{"compound": "Hf6Sn2O", "space_group": "P4/mnc, #128", "system": "(101)-oriented surface", "method": "r2SCAN", "work function [eV]": 4.1}
{"compound": "ordered Ba2GeTe2.5Se1.5", "space_group": "P1, #1", "method": "r2SCAN+rVV10", "formation energy [eV/atom]": -1.4}
{"compound": "Dy2Pt2O7 pyrochlore", "method": "HSE06", "density [g/cm³]": 10.53, "energy above competing phases [meV/atom]": -149}
{"compound": "NiV11O18", "space_group": "P1", "method": "r2SCAN+U, with independent particles", "film's extinction coefficient k at 193 nm": 1.10, "film's refractive index n at 193 nm": 2.62}
{"compound": "Ba6ZrO8", "space_group": "Fm-3m, #225", "method": "a photodiode's simulation (drift-diffusion, with HSE06's gap and AMSET on r2SCAN's bands)", "photodiode bandwidth [GHz]": 1.63, "bandwidth-efficiency product [GHz]": 1.63, "saturation current density [A/cm²]": 265.9, "quantum efficiency at 193 nm [%]": 100}
{"compound": "Fe2C", "space_group": "Pnnm", "system": "(110) surface", "method": "r2SCAN+rVV10", "work function [eV]": 4.2}
{"compound": "ordered ZnSn0.5Ge0.5Sb2", "space_group": "I-4, #82", "method": "Boltzmann equation in r2SCAN", "share of the lattice thermal conductivity that is tunnelling between modes at 300 K by the Boltzmann equation in r2SCAN [%]": 0.70, "ratio of the best direction's lattice thermal conductivity to the worst's at 300 K by the Boltzmann equation in r2SCAN": 1.00, "lattice thermal conductivity in its worst direction at 300 K by the Boltzmann equation in r2SCAN [W/(m K)]": 12.81, "mean width of the phonons, as a share of their frequency, at 300 K by the Boltzmann equation in r2SCAN [%]": 0.76, "mean lattice thermal conductivity at 300 K by the Boltzmann equation in r2SCAN [W/(m K)]": 12.84}
{"compound": "langasite-type Ba3Ga3TaSi2O14", "method": "G0W0 from r2SCAN, with spin-orbit coupling where it matters, averaged at 300 K, over all directions", "mean hole mass by G0W0 [mₑ]": 4.02}
{"compound": "Nb6GaC4", "space_group": "Cmcm", "method": "PBEsol", "logarithmic mean energy of the phonons that couple [meV]": 27.2, "London penetration depth without defects [nm]": 78, "coherence length without defects [nm]": 238, "spread of the superconducting gap over the Fermi surface [%]": 51, "product of λ and the phonons' mean square energy [meV²]": 709}
{"compound": "BaSrLuBiO6", "space_group": "F-43m, #216", "method": "HSE06", "calculated band gap [eV]": 3.6}
{"compound": "Fe3Co5", "space_group": "Cmmm", "method": "r2SCAN+DMFT at 600 K with a fixed double counting, paramagnetic, with an assumed rate for phonons", "resistivity at 600 K by DMFT [μΩ cm]": 69, "Seebeck coefficient at 600 K by DMFT [μV/K]": 0.0}
{"compound": "MgPt5Si", "space_group": "P4/mmm, #123", "method": "Ziman's formula (on r2SCAN's electron-phonon coupling, with PBEsol's spin-orbit correction)", "rise of the phonon-limited resistivity with temperature at 300 K in r2SCAN, with any correction for spin-orbit coupling [% per K]": 0.353}